DFT results

GeTcO4 in P2_1/c, monoclinic, (100)-oriented surface / DFT (r2SCAN) (remark: may be polar) / γ_surf: 1.57 J m-2
Li2MnN2 in P4_2/nmc, tetragonal, (112)-oriented surface / DFT (r2SCAN) / γ_surf: 0.34 J m-2
MgV6O15 in Cm, monoclinic, (201)-oriented surface / DFT (r2SCAN) / γ_surf: 0.37 J m-2
BiPa2S6 in P-1, (1-10) surface / r²SCAN+rVV10 / γ_surf: 0.57 J m-2
Cu2CdSiTe2Se2 in Fmm2, orthorhombic, (111)-oriented surface / DFT (r2SCAN) / γ_surf: 0.38 J m-2
Co3Ni4Pt in Amm2, orthorhombic, (011)-oriented surface / DFT (r2SCAN) / γ_surf: 2.13 J m-2
V9InSn2 in P-3c1, trigonal, (10-10)-oriented surface / DFT (PBEsol) / γ_surf: 2.07 J m-2
Zr3Ta3Si2B in P-62m, (21-31) surface / DFT (r2SCAN) / γ_surf: 2.52 J m-2
CoPd6AuSe4S4 in P-4, tetragonal, (100)-oriented surface / DFT (PBEsol) / γ_surf: 0.58 J m-2
NaSrI3 in R-3, (10-17) surface / DFT (r2SCAN) (remark: perhaps lowered by a distortion) / γ_surf: 0.14 J m-2
Ta4Si3 in I-43d, (611) surface / DFT (r2SCAN) / γ_surf: 2.00 J m-2
Ta2Mn3Al in R-3m, (10-11) surface / DFT (r2SCAN) / γ_surf: 2.47 J m-2